First-principles data

We ran r2SCAN meta-GGA on NaLi2AuI4 (I-42m) and found that its effective mass of electrons is 0.38 mₑ.

We ran r2SCAN+D3(BJ) on Hf1 Pt1 S1 Se3 (P3m1, #156) and found that its atomic volume is 23 Å^3/atom.